the interface between bcc Mo(110) and CsCl-structured NiAl(110) (listed from the bottom up, matched at 6:4 surface cells, strained by up to 2.5%, each crystal's close-packed rows turned from the last one's by 16°) was studied in r2SCAN meta-GGA (remark: an idealized interface), where its net Bader charge of the lower Mo normalized to interface area equals -0.6 e/nm² and its Q_Bader/A of the upper NiAl equals 0.6 e/nm².